Simulation summary

Co₂U₅Ge₂N₈ (I4/mmm) / DFT (PBE) / mass per unit volume: 11.30 g cm⁻³ / E_coh: 6.45 eV per atom / density of states at the Fermi energy: 0.91 per eV per atom